DFT results

A sulfur-for-tellurium substitution (3-fold site) in AuScBaTe3 (Cmcm, #63) (1 in every 18 substituted) was studied in hybrid DFT (HSE06), where its theoretical widest gap near the Fermi level equals 1.000 eV and its theoretical gap between filled and empty levels equals 1.000 eV.
Within DFT-LDA, SnSiCo6Ge4 (P6/mmm, #191) (remark: doubtful) is found to have a density of states within about 0.4 eV of the Fermi level of 0.564 states/eV per atom.
Within hybrid DFT (HSE06), a neutral Cl vacancy (next to 1 Mg and 2 Mn) in a sheet of Mg2MnCl6 (27-atom cell) is found to have a theoretical widest gap near the Fermi level of 2.691 eV, a theoretical gap between filled and empty levels of 1.988 eV, a net spin moment of the cell of 14 μB and a largest spin moment on one atom of 4.624 μB.
A cadmium-for-titanium substitution in AgTi2 (I4/mmm, #139) (25% Cd doping) was studied in HSEsol, where its density of states within about 0.4 eV of the Fermi level equals 0.586 states/eV per atom.
Within HSE03, Hf2Cr2C3 (C2/m, #12) is found to have a density of states within about 0.2 eV of the Fermi level of 0.471 states/eV per atom.
Within vdW-DF-cx, a tin-for-antimony substitution in ScSbO4 (I4_1md, #109) (1 in every 4 substituted) (remark: doubtful: it includes the strain energy of another functional's geometry) is found to have a substitution energy of 0.4 eV.
Within DFT (PBEsol), a neutral germanium vacancy defect (site 6 of 13) in ordered Sn0.1875Ge0.8125 (Cm, #8) (48-atom cell, Ge-rich growth conditions) is found to have a defect formation energy of 1.7 eV.
A neutral oxygen vacancy defect (site 4 of 7) in Zn4Cd3O7 (Cm, #8) (28-atom simulation cell) was studied in hybrid DFT (HSE06), where its mean outward shift of the defect site's first shell of neighbours equals -0.108 Å and its largest shift of a host atom equals 0.296 Å.
Within DFT (r2SCAN), a rhenium-for-tantalum substitution in L12 Rh3Ta (1 in every 8 substituted) is found to have a density of states within about 0.4 eV of the Fermi level of 0.578 states/eV per atom.
AlNb7B6 (P-1, #2) (distant dopant pair) was studied in PET-MAD-S 1.6 (machine-learned potential) (remark: doubtful: the cell, or its vacuum, may be too small for this result), where its interaction energy of the pair (negative for attraction) equals -0.154 eV.
Within r2SCAN+SOC, a neutral Nb-on-Ru antisite (next to 4 Al, 3 Nb and 1 Ti) in Ti2NbRu6Al3 (P-3m1) (36-atom cell, from the pure elements) (remark: doubtful: it includes the strain energy of another functional's geometry) is found to have a defect formation energy of 1.8 eV.
Within hybrid DFT (HSE06), SrAs2S4 (P1, #1) is found to have a volume of 27 Å³/atom.
A neutral rubidium-on-potassium antisite defect in MgKRbH4 (I4mm, #107) (63-atom simulation cell) was studied in DFT (r2SCAN), where its mean outward shift of the defect site's first shell of neighbours equals 0.032 Å and its largest shift of a host atom equals 0.056 Å.
Within DFT (r2SCAN), the (100) face of NiTiBaAs2 (I-4m2, #119) (6.0 Å thick layer) is found to have a surface energy of 1.2 J/m2.
Within PET-OMat-S (machine-learned potential), In5NP2Sb2 (R3m, #160) is found to have an elastic constant C44 of 18.61 GPa, a Poisson's ratio (Hill average) of 0.330, a Vickers hardness (empirical estimate) of 2.730 GPa, a longitudinal speed of sound in a polycrystal of 3.658 km/s, a transverse speed of sound in a polycrystal of 1.845 km/s and an elastic Debye temperature of 203.0 K.
Within HISS, Zr2Hf5C7 (I4/mmm, #139) is found to have a density of states within about 0.4 eV of the Fermi level of 0.085 states/eV per atom.
A neutral In vacancy (site 1 of 7) in In7PAs4Sb2 (R3m) (42-atom cell) was studied in DFT (r2SCAN), where its mean outward shift of the defect site's first shell of neighbours equals -0.199 Å and its largest shift of a host atom equals 0.390 Å.
Within rVV10, a two-dimensional structure of NiCo2Te6 (P-31m, #162) (N = 2 layers) is found to have a work function of 4.9 eV.
Within Stillinger-Weber (force field), ZnHg2Cd2S5 (Cm, #8) is found to have a shear modulus (Hill average) of 28.61 GPa, a Young's modulus (Hill average) of 74.94 GPa, a Poisson's ratio (Hill average) of 0.310, a longitudinal speed of sound in a polycrystal of 4.184 km/s, a transverse speed of sound in a polycrystal of 2.197 km/s and an elastic Debye temperature of 254.1 K.
Within N12, SnRu6Hf5 (Immm, #71) is found to have a theoretical band gap of 0.0 eV.
A two-dimensional structure of SnZrSSe3 (Pm, #6) (N = 2 layers) was studied in r2SCAN+D3(BJ) (remark: doubtful: differences from other cells or methods may come from unequal k-meshes, smearings or other settings), where its cleavage energy equals 0.3 J/m2.
The (010) surface of Ba2Cu2BiS5 (C2/m) (6.0 Å film) was studied in PET-MAD-S 1.6 (machine-learned potential), where its surface energy equals 0.7 J/m2.
Within DFT (PBEsol), Y3Au2Ga (P4/mmm) is found to have a density of states within about 0.4 eV of the Fermi level of 0.659 states/eV per atom, a shear modulus (Hill average) of 35.74 GPa, a Young's modulus (Hill average) of 94.26 GPa, an elastic constant C11 of 124.3 GPa, an elastic constant C12 of 65.59 GPa and an elastic constant C13 of 69.32 GPa.
The (101) face of Mn2BaC2 (I4/mmm, #139) (10.2 Å thick layer) was studied in DFT (PBEsol), where its mean distance to the nearest neighbour equals 2.131 Å, its distance between the film's outermost nuclei equals 8.573 Å and its shortest distance between two atoms equals 1.861 Å.